First-principles data

- Bi2O2Te in R-3m: PBE+D3(BJ) near-Fermi-level density of states (DOS, window half-width ≈ 0.2 eV) 0.168 states/eV per atom
- Ni₄GeSi₃ in R3, (0001)-plane biaxial strain: +0.5%: DFT (PBEsol) near-Fermi-level density of states (DOS, window half-width ≈ 0.2 eV) 0.339 states/eV per atom, total energy per atom referenced to zero strain 0.440 meV per atom, mean biaxial stress (tension positive) 1.279 GPa
- CuZnS₂ in Pmc2₁, [100] axis strained uniaxially by -1.5%: DFT (PBE) near-Fermi-level density of states (DOS, window half-width ≈ 0.2 eV) 0.646 states/eV per atom, total energy per atom referenced to zero strain 0.831 meV per atom, uniaxial stress (+ tensile, − compressive) -0.963 GPa
- PtCuIr in F-43m: r2SCAN+rVV10 near-Fermi-level density of states (DOS, window half-width ≈ 0.2 eV) 1.776 states/eV per atom, ⟨v_F⟩ 2.474 10⁵ m/s
- Sr₃Mg₃N₄ in P2/m, at the lattice parameters of Ca₃Mg₃N₄: DFT (PBE) (remark: doubtful) near-Fermi-level density of states (DOS, window half-width ≈ 0.2 eV) 0.020 states/eV per atom
- SnGe in P3m1: DFT (PBE) near-Fermi-level density of states (DOS, window half-width ≈ 0.2 eV) 0.107 states/eV per atom
- Sc₂V₂NiCu in P4/mmm: DFT (PBE) near-Fermi-level density of states (DOS, window half-width ≈ 0.2 eV) 0.915 states/eV per atom
- SnMoS₄ in P2/m, at the lattice parameters of SnMoSe₄: DFT-LDA (remark: doubtful) near-Fermi-level density of states (DOS, window half-width ≈ 0.2 eV) 0.392 states/eV per atom
- Si₃Ge₂ in R3̄m: r2SCAN+rVV10 near-Fermi-level density of states (DOS, window half-width ≈ 0.2 eV) 0.405 states/eV per atom
- La₃AlC in Pm3̄m, +2.4% shear, axes [110] and [001]: DFT (PBEsol) near-Fermi-level density of states (DOS, window half-width ≈ 0.2 eV) 0.793 states/eV per atom, total energy per atom referenced to zero strain 1.609 meV per atom, σ_shear 0.810 GPa
- AgAlTe₂ in Amm2, pressure: 0.5 GPa: PBE+D3(BJ) near-Fermi-level density of states (DOS, window half-width ≈ 0.2 eV) 0.241 states/eV per atom, ⟨v_F⟩ 9.044 10⁵ m/s
- Ni₂GeSi in Pmc2₁, +2.25% shear, axes [001] and [010]: DFT-LDA near-Fermi-level density of states (DOS, window half-width ≈ 0.2 eV) 0.270 states/eV per atom, total energy per atom referenced to zero strain 2.681 meV per atom, σ_shear 3.094 GPa